{"compound": "ZnO(10-10) (wurtzite), fluorinated, 11.9 F per square nanometre", "system": "F atom (bonded to 3 Zn of the surface) of reacted F2 (split into 2 × F (on Zn)), coverage = 0.75/nm2", "method": "PBEsol ΔSCF on r2SCAN+rVV10 geometries", "remark": "its lab check passed, but had no case like this; the surface is metastable, as it has a lower form; other products may be lower", "binding energy Eb of the fluorine 1s level with respect to the vacuum level of the surface without adsorbates (calibrated to one measured line) [eV]": 691.72}
{"compound": "F/AlN(0001) at θ = 0.75 F per surface Al", "system": "surface F atom (bonded to Al; accepting an H bond from N; 0.1 Å below the adsorbate-free surface's top heavy atom; F-Al 1.67 Å; one of 3 alike) beside intact adsorbed NH3, coverage = 1.00/nm2", "method": "r2SCAN ΔSCF on r2SCAN+rVV10 geometries", "remark": "its lab check passed, but had no case like this; the slab has an unscreened polarization field; the slab's own field lowers the top's lines by roughly 0.55 eV against the substrate's; a bond of the surface opens", "binding energy Eb of the fluorine 1s level with respect to the vacuum level of the surface without adsorbates (calibrated to one measured line) [eV]": 690.62}
{"compound": "bare TiN(100)", "system": "F atom (bonded to C; one of 2 alike) of intact adsorbed CF3, coverage 0.86 per nm²", "method": "PBEsol ΔSCF on r2SCAN+rVV10 geometries", "remark": "its lab check passed, but had no case like this; the hole is probably overscreened in this small cell", "binding energy of the F 1s photoemission line (zero at the Fermi level, calibrated using one measured line) [eV]": 687.37}
{"compound": "Si₄O₅N₂ on (001) silicon", "system": "added F atom (bonded to 1 Si at 1.58 Å; 3.9 Å into the amorphous Si4O5N2 from the interface) at an O vacancy with added 2 F (charge 0; 1.5 Å into the amorphous Si4O5N2 from the interface) in a stack", "method": "HSE06 ΔSCF", "remark": "atoms' shifts narrowly missed their lab check; one small model of the interface", "F 1s BE (vs. Si VBM, calibrated to one measured peak) [eV]": 685.69}
{"compound": "bare (0001) β-Si₃N₄", "system": "F atom (bonded to C, and to Si of the surface) of intact adsorbed hexafluorobutadiene, coverage = 0.67/nm2", "method": "PBEsol ΔSCF on r2SCAN+rVV10 geometries", "remark": "its lab check passed, but had no case like this; the surface is metastable, as it has a lower form; at best metastable, as a reacted form is lower; less sure, as electrons probably drifted into a level that the hole pulls down", "binding energy Eb of the fluorine 1s level with respect to the vacuum level of the surface without adsorbates (calibrated to one measured line) [eV]": 695.26}
{"compound": "a-SiO₂ terminated by OSi(CH3)3 (2.1 nm⁻²) and OH (2.1 nm⁻²)", "system": "F atom (bonded to Hf; one of 4 alike) of intact adsorbed HfF4, coverage = 0.69/nm2", "method": "PBEsol ΔSCF on r2SCAN+rVV10 geometries", "remark": "its lab check passed, but had no case like this; one small patch, and a learned potential made the glass; the surface is metastable, as it has a lower form", "binding energy Eb of the fluorine 1s level with respect to the vacuum level of the surface without adsorbates (calibrated to one measured line) [eV]": 689.56}
{"compound": "hydroxylated (-111) surface of monoclinic HfO₂ with 2.3 terminal and 2.3 bridging OH groups per nm²", "system": "F atom (bonded to Ti, and to Hf of the surface; one of 2 alike) of intact adsorbed TiF4, coverage = 0.76/nm2", "method": "HSE06 ΔSCF on r2SCAN+rVV10 geometries", "remark": "its lab check passed, but had no case like this", "binding energy Eb of the fluorine 1s level with respect to the vacuum level of the surface without adsorbates (calibrated to one measured line) [eV]": 690.47}
{"compound": "bare hexagonal La2O3(0001)", "system": "F atom (bonded to 3 La of the surface; F-surface La 2.45 to 2.60 Å; one of 2 alike) of reacted NF3 (split into NO (with O from the slab, on La and O) and 3 × F (on La)), coverage 0.83 per nm²", "method": "HSE06 ΔSCF on r2SCAN+rVV10 geometries", "remark": "its lab check passed, but had no case like this; other products may be lower; a little less sure, as it converged slowly", "binding energy Eb of the fluorine 1s level with respect to the vacuum level of the surface without adsorbates (calibrated to one measured line) [eV]": 688.03}
{"compound": "Si(111) slab with every first-layer Si terminated by a single CH₃", "system": "F atom (bonded to Si of the surface) of reacted XeF2 (split into Xe (with no bond to the surface), CH3F (with CH3 from the slab, with no bond to the surface) and F (on Si)), coverage = 0.87/nm2", "method": "HSE06 ΔSCF on r2SCAN+rVV10 geometries", "remark": "its lab check passed, but had no case like this; other products may be lower", "binding energy Eb of the fluorine 1s level with respect to the vacuum level of the surface without adsorbates (calibrated to one measured line) [eV]": 689.39}
{"compound": "bare GaN(10-10) surface", "system": "F atom (bonded to 2 Ga of the surface) of reacted NF3 (split into N2 (with N from the slab, on Ga) and 3 × F (on Ga)), coverage = 1.01/nm2", "method": "PBEsol ΔSCF on r2SCAN+rVV10 geometries", "remark": "its lab check passed, but had no case like this; other products may be lower", "binding energy Eb of the fluorine 1s level with respect to the vacuum level of the surface without adsorbates (calibrated to one measured line) [eV]": 690.50}
{"compound": "a-Al₂O₃ with OH coverage of 7.2 nm⁻²", "system": "F atom (in a molecule with no bond to the surface; bonded to C; F-C 1.35 Å; one of 2 alike) of intact adsorbed hexafluorobutadiene, coverage = 0.90/nm2", "method": "HSE06 ΔSCF on r2SCAN+rVV10 geometries", "remark": "its lab check passed, but had no case like this; one small patch, and a learned potential made the glass; the surface is metastable, as it has a lower form", "binding energy Eb of the fluorine 1s level with respect to the vacuum level of the surface without adsorbates (calibrated to one measured line) [eV]": 692.52}